{"compound": "hexagonal YLaO3", "space_group": "P-6m2", "system": "-0.8% biaxial strain in the (0001) plane", "method": "MACE-MPA-0+D3(BJ) (machine-learned potential)", "E_strained − E_unstrained [meV atom⁻¹]": 1.780, "⟨σ_∥⟩ (tension positive) [GPa]": -1.749}
{"compound": "In2AlN2As", "space_group": "P3m1", "system": "-2% biaxial strain in the (0001) plane", "method": "PET-OMat-S (machine-learned potential)", "E_strained − E_unstrained [meV atom⁻¹]": 5.860, "⟨σ_∥⟩ (tension positive) [GPa]": -2.607}
{"compound": "monoclinic Al3Ga2BAs6", "space_group": "Cm", "system": "+1.2% biaxial strain in the (010) plane", "method": "GFN1-xTB (tight binding)", "E_strained − E_unstrained [meV atom⁻¹]": 2.461, "⟨σ_∥⟩ (tension positive) [GPa]": 1.572}
{"compound": "CuNb13O33", "space_group": "C2/m", "system": "+4.5% biaxial strain in the (100) plane", "method": "PET-MAD-S 1.6 (machine-learned potential)", "E_strained − E_unstrained [meV atom⁻¹]": 42.41, "⟨σ_∥⟩ (tension positive) [GPa]": 9.747}
{"compound": "trigonal Al3InSb3As", "space_group": "P3m1", "system": "+2% biaxial strain in the (11-20) plane, other dimensions held", "method": "DFT (r2SCAN)", "E_strained − E_unstrained [meV atom⁻¹]": 9.412, "⟨σ_∥⟩ (tension positive) [GPa]": 2.455}
{"compound": "tetragonal Ga2CuIr2FeTi2", "space_group": "P-4m2", "system": "-0.5% biaxial strain in the (001) plane", "method": "MACE-MPA-0 (machine-learned potential)", "E_strained − E_unstrained [meV atom⁻¹]": 0.382, "⟨σ_∥⟩ (tension positive) [GPa]": -0.875}
{"compound": "tetragonal Al2Ru", "space_group": "I4/mmm", "system": "+2% uniaxial strain along [110], other dimensions held", "method": "PET-OMAD-S+D3(BJ) (machine-learned potential)", "E_strained − E_unstrained [meV atom⁻¹]": 5.500, "stress along the uniaxial loading direction (positive for tension) [GPa]": 6.370}
{"compound": "InSe", "space_group": "C2/m", "system": "-0.5% biaxial strain in the (100) plane", "method": "PET-MAD-S 1.6+D3(BJ) (machine-learned potential)", "remark": "doubtful: it relaxed to a cell whose proportions differ from the given one's by over 8%", "E_strained − E_unstrained [meV atom⁻¹]": 0.289, "⟨σ_∥⟩ (tension positive) [GPa]": -0.310}